First-principles data

Compound  Space group  Functional  Remark  Average electron effective mass [m0]
AlNbO4  P-4m2  DFT (r2SCAN)  doubtful  0.77